DFT results

| formula | space group | system | functional | migration barrier for Ca by vacancies, by a learned potential [eV] |
|---|---|---|---|---|
| Ba2Ca2SnSbF | Cmcm | ion: Ca, by: vacancy, directions: 1 | a learned potential (on structures that it relaxed and DFT didn't) | 0.40 |